r²SCAN run on reduced-density amorphous InGaZnO4 (ρ = 5.24 g cm⁻³), Ga atom (neighbours O at 1.80, 1.85, 1.87 and 1.99 Å; nearest metal Zn at 2.86 Å; 2.53 Å from the defect) at an O vacancy (charge +2; the missing O was bonded to 1 In, 1 Ga and 1 Zn; nearest metals In at 1.8 Å, Zn at 2.1 Å, Ga at 2.5 Å, Zn at 2.8 Å and Zn at 3.1 Å) (remark: such values missed their lab check; a learned potential made the glass; includes a lasting rearrangement of the glass) finished: ⁷¹Ga quadrupole coupling constant (C_Q) = 33.7 MHz, EFG asymmetry parameter η = 0.60
HSE06 on r²SCAN geometries run on a-Ga2O3, Ga atom (bonded to 5 O; 2.85 Å from the defect) at interstitial H (charge -1; as H on metal; nearest metals Ga at 1.6 Å, Ga at 2.8 Å, Ga at 2.9 Å, Ga at 3.0 Å and Ga at 3.2 Å) (remark: such values missed their lab check; a learned potential made the glass; usually not the lowest form at this charge) finished: ⁷¹Ga quadrupole coupling constant (C_Q) = -13.6 MHz